Simulation summary

Calculations on H at an interstitial site in amorphous In-Mg-Zn oxide (In:Mg:Zn = 3:1:2 at. ratio) (charge -1, as a hydroxyl whose O is bonded to In at 2.14 Å, Mg at 2.20 Å, In at 2.27 Å, In at 2.44 Å, with the next O 1.65 Å from H) with DFT (r2SCAN) (remark: a learned potential made the glass; this method's wavenumbers just missed their lab check) yield an O-H stretching frequency in the harmonic approximation of 2981 cm^-1, an O–H bond distance of 1.004 Å and a Bader net charge on hydrogen of 0.62 e.

Calculations on H at an interstitial site in amorphous In-W-Zn oxide (In:W:Zn = 3:1:2 at. ratio) (hydroxyl form, q = +1, O bound to W/In at 2.18/2.19 Å, next-closest O to H 2.07 Å away) with DFT (r2SCAN) (remark: a learned potential made the glass; this method's wavenumbers just missed their lab check) yield an O-H stretching frequency in the harmonic approximation of 3625 cm^-1, an O–H bond distance of 0.971 Å and a Bader net charge on hydrogen of 0.58 e.

Calculations on amorphous indium tin oxide (In:Sn = 9:1 in atomic ratio) with interstitial hydrogen (charge state -1, H forms a hydroxyl on an O with two In neighbours (2.17, 2.19 Å), nearest other O 1.85 Å from H) with DFT (r2SCAN) (remark: a learned potential made the glass; this method's wavenumbers just missed their lab check) yield an O-H stretching frequency in the harmonic approximation of 3401 cm^-1, an O–H bond distance of 0.981 Å and a Bader net charge on hydrogen of 0.61 e.

With DFT (r2SCAN), we obtain for amorphous indium tungsten oxide (In:W = 5:1 in atomic ratio) with interstitial hydrogen (charge state -1, H forms a hydroxyl on an O with three In neighbours (2.17, 2.24, 2.45 Å), nearest other O 1.67 Å from H) (remark: a learned potential made the glass; this method's wavenumbers just missed their lab check) an O-H stretching frequency in the harmonic approximation of 2836 cm^-1, an O–H bond distance of 1.010 Å and a Bader net charge on hydrogen of 0.62 e.

Calculations on interstitial H in amorphous In-Ge oxide (In:Ge = 5:1) (charge +1, as a hydroxyl whose O is bonded to In at 2.19 Å, In at 2.20 Å, In at 2.50 Å, with the next O 2.04 Å from H) with DFT (r2SCAN) (remark: a learned potential made the glass; this method's wavenumbers just missed their lab check) yield an O-H stretching frequency in the harmonic approximation of 3544 cm^-1, an O–H bond distance of 0.975 Å and a Bader net charge on hydrogen of 0.60 e.

With DFT (r2SCAN), we obtain for H at an interstitial site in amorphous In-Ga-Mg oxide (In:Ga:Mg = 1:1:1 at. ratio) (+1 charge state, hydroxyl O coordinated to Mg (2.00 Å), In (2.21 Å) and Mg (2.27 Å), H 1.68 Å from its second-nearest O) (remark: a learned potential made the glass; this method's wavenumbers just missed their lab check) an O-H stretching frequency in the harmonic approximation of 3071 cm^-1, an O–H bond distance of 0.997 Å and a Bader net charge on hydrogen of 0.60 e.

Calculations on H at an interstitial site in amorphous In-Si-Zn oxide (In:Si:Zn = 3:1:2 at. ratio) (charge state -1, H forms a hydroxyl on an O with two In neighbours (2.15, 2.26 Å), nearest other O 1.96 Å from H) with DFT (r2SCAN) (remark: a learned potential made the glass; this method's wavenumbers just missed their lab check) yield an O-H stretching frequency in the harmonic approximation of 3614 cm^-1, an O–H bond distance of 0.970 Å and a Bader net charge on hydrogen of 0.58 e.

With DFT (r2SCAN), we obtain for interstitial H in amorphous In-Ga-Sn oxide (In:Ga:Sn = 4:1:1) (charge +1, as a hydroxyl whose O is bonded to Ga at 2.07 Å, In at 2.19 Å, In at 2.29 Å, with the next O 1.79 Å from H) (remark: a learned potential made the glass; this method's wavenumbers just missed their lab check) an O-H stretching frequency in the harmonic approximation of 3491 cm^-1, an O–H bond distance of 0.976 Å and a Bader net charge on hydrogen of 0.60 e.

With DFT (r2SCAN), we obtain for H at an interstitial site in amorphous Ga-Sn-Zn oxide (Ga:Sn:Zn = 1:2:4 at. ratio) (q = -1, hydroxyl site: O coordinated by Zn (2.08 Å), Zn (2.12 Å), Sn (2.16 Å), next O 1.62 Å away from H) (remark: a learned potential made the glass; this method's wavenumbers just missed their lab check) an O-H stretching frequency in the harmonic approximation of 3027 cm^-1, an O–H bond distance of 0.999 Å and a Bader net charge on hydrogen of 0.62 e.

Calculations on amorphous indium tantalum oxide (In:Ta = 5:1 in atomic ratio) with interstitial hydrogen (charge state +1, H forms a hydroxyl on an O with three In neighbours (2.16, 2.20, 2.35 Å), nearest other O 1.54 Å from H) with DFT (r2SCAN) (remark: a learned potential made the glass; this method's wavenumbers just missed their lab check) yield an O-H stretching frequency in the harmonic approximation of 2726 cm^-1, an O–H bond distance of 1.014 Å and a Bader net charge on hydrogen of 0.63 e.

Calculations on amorphous indium niobium oxide (In:Nb = 5:1 in atomic ratio) with interstitial hydrogen (hydroxyl form, q = +1, O bound to Nb/In at 2.17/2.40 Å, next-closest O to H 2.29 Å away) with DFT (r2SCAN) (remark: a learned potential made the glass; this method's wavenumbers just missed their lab check) yield an O-H stretching frequency in the harmonic approximation of 3734 cm^-1, an O–H bond distance of 0.967 Å and a Bader net charge on hydrogen of 0.57 e.